Calculated properties

Bi5Sb3Te3Se3 (Cm)
functional: GGA-PBE
average distance from Bi to its 3 nearest neighbors: 3.038 Å
average distance from Sb to its 3 nearest neighbors: 2.947 Å